{"formula": "loss of one H atom from adsorbed CHCHCHCHCHC to the Ni(111) surface, leaving CHCHCCHCHC* and H*", "xc": "harmonic transition-state theory on RPBE//rev-vdW-DF2", "log10 of the rate constant of the forward reaction in s⁻¹ at 200 °C": 7.4, "log10 of the rate constant of the forward reaction in s⁻¹ at 300 °C": 8.5, "log10 of the rate constant of the forward reaction in s⁻¹ at 400 °C": 9.3, "log10 of the backward rate constant in site⁻¹ s⁻¹ at 300 °C and unit coverages": 8.3}
{"formula": "surface reaction MoOCl₄* + H* → MoOCl₃* + HCl* on the Si-terminated Mo₃Si(110) surface", "xc": "harmonic transition-state theory on rev-vdW-DF2", "remark": "this method missed its lab check on barriers; the saddle is only one stage's, and another may be higher; DFT didn't follow the whole path", "log10 of the forward rate constant in site⁻¹ s⁻¹ at 200 °C and unit coverages": 4.1, "log10 of the forward rate constant in site⁻¹ s⁻¹ at 300 °C and unit coverages": 5.9, "log10 of the forward rate constant in site⁻¹ s⁻¹ at 400 °C and unit coverages": 7.1, "log10 of the backward rate constant in site⁻¹ s⁻¹ at 300 °C and unit coverages": 8.1}
{"formula": "the reaction Co(C2H4)Cl* → CoCl* + C2H4* on Co(0001)", "xc": "harmonic transition-state theory on rev-vdW-DF2", "remark": "this method missed its lab check on barriers", "log10 of the rate constant of the forward reaction in s⁻¹ at 200 °C": 8.9, "log10 of the rate constant of the forward reaction in s⁻¹ at 300 °C": 9.6, "log10 of the rate constant of the forward reaction in s⁻¹ at 400 °C": 10.1, "log10 of the backward rate constant in site⁻¹ s⁻¹ at 300 °C and unit coverages": 11.6}
{"formula": "the reaction H2* + Cl* → HCl* + H* on Si-terminated NiSi2(111)", "xc": "harmonic transition-state theory on rev-vdW-DF2", "remark": "this method missed its lab check on barriers", "log10 of the forward rate constant in site⁻¹ s⁻¹ at 200 °C and unit coverages": -2.9, "log10 of the forward rate constant in site⁻¹ s⁻¹ at 300 °C and unit coverages": -0.9, "log10 of the forward rate constant in site⁻¹ s⁻¹ at 400 °C and unit coverages": 0.6, "log10 of the backward rate constant in site⁻¹ s⁻¹ at 300 °C and unit coverages": 8.9}